| crystal | system | method | transition-state interatomic distance of the H–N bond made in the reaction [angstrom] | transition-state interatomic distance of the W–N bond made in the reaction [angstrom] | transition-state interatomic distance of the N–H bond broken in the reaction [angstrom] | transition-state interatomic distance of the W–N bond broken in the reaction [angstrom] | lower bound on the imaginary vibrational wavenumber of the transition state [cm⁻¹] |
|---|---|---|---|---|---|---|---|
| (0001) surface of β-Si3N4 covered by 6.0 NH2 and 6.0 NH per nm² | reaction N-H* + W(NtBu)2(NMe2)2 → N-W(NtBu)2(NMe2)* + HNMe2 (first ligand exchange), 1.50 nm² cell | r2SCAN+rVV10 | 1.26 | 2.29 | 1.34 | 2.20 | 1252 |